ZrTiH2 (space group Pmmm), biaxially strained by -2% in the (010) plane by PET-OMAD-S (machine-learned potential) => E(ε) − E(0) 3.500 meV/atom, average in-plane normal stress (+ tensile, − compressive) -2.683 GPa
In3GaTe2Se2 (space group P3m1), biaxially strained by +1% in the (0001) plane by PET-OMAD-S+D3(BJ) (machine-learned potential) => E(ε) − E(0) 1.401 meV/atom, average in-plane normal stress (+ tensile, − compressive) 0.749 GPa
Ga2AlP3 (space group Cc), +1.5% uniaxial strain along [001] by PBEsol => E(ε) − E(0) 1.807 meV/atom, uniaxial stress (tension positive) 1.980 GPa
Tl3AsSe2S (space group Cm), under uniaxial strain of +0.8% in the [001] direction by PET-OMAD-S (machine-learned potential) => E(ε) − E(0) 0.102 meV/atom, uniaxial stress (tension positive) 0.153 GPa
NaLiNb2O6 (space group R3), biaxially strained by -1% in the (0001) plane by CHGNet 0.3.0 (machine-learned potential) => E(ε) − E(0) 1.044 meV/atom, average in-plane normal stress (+ tensile, − compressive) -1.399 GPa
CdFe2O4 (space group I41/amd), biaxially strained by -2% in the (001) plane by PBEsol (remark: doubtful) => E(ε) − E(0) 3.377 meV/atom
CdTe, under uniaxial strain of +2.4% in the [111] direction by bond-order (force field) => E(ε) − E(0) 3.065 meV/atom, uniaxial stress (tension positive) 1.212 GPa
GeSi4 (space group R3m), under uniaxial strain of +1.5% in the [11-20] direction by SevenNet-l3i5 (machine-learned potential) => E(ε) − E(0) 1.746 meV/atom, uniaxial stress (tension positive) 1.775 GPa